Simulation summary

Formula	Space group	Theory	Result
GdCoGe	Pnma	r²SCAN	average Bader volume of Gd 17.5 Å3; average Bader volume of Co 15.8 Å3; average Bader volume of Ge 21.5 Å3
C6H10O3	P-1	r2SCAN+rVV10	average Bader volume of C 8.6 Å3; average Bader volume of H 5.0 Å3; average Bader volume of O 16.9 Å3
In5MnBr8	R3m	r2SCAN+U+rVV10	average Bader volume of Mn 14.8 Å3; average Bader volume of In 29.1 Å3; average Bader volume of Br 40.1 Å3
1T-platinum disulphide	P-3m1	r2SCAN+rVV10	average Bader volume of Pt 16.0 Å3; average Bader volume of S 20.0 Å3
V3MgO9	C2/c	r²SCAN	average Bader volume of Mg 4.7 Å3; average Bader volume of V 7.8 Å3; average Bader volume of O 18.4 Å3
BiGa4Au3Ba2	P-4m2	r²SCAN	average Bader volume of Ba 26.3 Å3; average Bader volume of Au 28.2 Å3; average Bader volume of Ga 18.7 Å3; average Bader volume of Bi 29.6 Å3
RuPdBa2O6	I4/m	r²SCAN	average Bader volume of Ba 21.8 Å3; average Bader volume of Pd 14.4 Å3; average Bader volume of Ru 9.4 Å3; average Bader volume of O 12.1 Å3
NaRuC2O6	R-3	r²SCAN	average Bader volume of Na 8.0 Å3; average Bader volume of Ru 12.1 Å3; average Bader volume of C 3.1 Å3; average Bader volume of O 13.0 Å3
IrCo	P2/m	r²SCAN	average Bader volume of Co 9.5 Å3; average Bader volume of Ir 15.8 Å3
C12H12Br2Cl2CuN2	P-1	r2SCAN+rVV10	average Bader volume of N 11.8 Å3; average Bader volume of H 6.5 Å3; average Bader volume of Cu 12.7 Å3; average Bader volume of C 9.8 Å3; average Bader volume of Br 39.1 Å3; average Bader volume of Cl 28.3 Å3
Y6SeO12	R-3	r²SCAN	average Bader volume of Y 12.4 Å3; average Bader volume of Se 6.8 Å3; average Bader volume of O 14.1 Å3
Ho4RhCd	F-43m	r²SCAN	average Bader volume of Ho 22.1 Å3; average Bader volume of Rh 31.3 Å3; average Bader volume of Cd 31.9 Å3
Ru(HF2)F4	P-1	r2SCAN+rVV10	average Bader volume of Ru 9.4 Å3; average Bader volume of H 0.8 Å3; average Bader volume of F 13.8 Å3
AuAgSe2	P2_1/c	r²SCAN	average Bader volume of Ag 21.4 Å3; average Bader volume of Au 22.3 Å3; average Bader volume of Se 24.0 Å3
C16H24CoN6O12	P-1	r2SCAN+rVV10	average Bader volume of N 12.3 Å3; average Bader volume of H 4.8 Å3; average Bader volume of Co 9.4 Å3; average Bader volume of C 7.4 Å3; average Bader volume of O 16.6 Å3
C13H11ClN2O2	P-1	r2SCAN+rVV10	average Bader volume of C 9.6 Å3; average Bader volume of H 5.4 Å3; average Bader volume of O 16.9 Å3; average Bader volume of N 13.7 Å3; average Bader volume of Cl 28.3 Å3
PdCo3Cu2Se8	R3m	r²SCAN	average Bader volume of Cu 13.2 Å3; average Bader volume of Co 10.2 Å3; average Bader volume of Pd 21.1 Å3; average Bader volume of Se 22.3 Å3
Mn8WZr3	P1	r²SCAN	average Bader volume of Zr 15.3 Å3; average Bader volume of W 21.9 Å3; average Bader volume of Mn 15.2 Å3
PtFe2Cr	P4/mmm	r²SCAN	average Bader volume of Cr 10.3 Å3; average Bader volume of Fe 11.5 Å3; average Bader volume of Pt 19.4 Å3
RbGeH	P21/m	r2SCAN+rVV10	average Bader volume of Rb 30.6 Å3; average Bader volume of Ge 33.5 Å3; average Bader volume of H 9.7 Å3
Np2YK3Te6	C2/m	r2SCAN+rVV10	average Bader volume of K 22.3 Å3; average Bader volume of Y 16.8 Å3; average Bader volume of Np 24.0 Å3; average Bader volume of Te 50.5 Å3
Ni3GeSe5	P2/m	r²SCAN	average Bader volume of Ni 11.6 Å3; average Bader volume of Ge 17.9 Å3; average Bader volume of Se 21.5 Å3
ZnRa2F6	I4/mmm	r²SCAN	average Bader volume of Ra 26.3 Å3; average Bader volume of Zn 8.5 Å3; average Bader volume of F 13.8 Å3
AlNi14Nb	P4/mmm	r²SCAN	average Bader volume of Nb 11.9 Å3; average Bader volume of Ni 11.4 Å3; average Bader volume of Al 5.0 Å3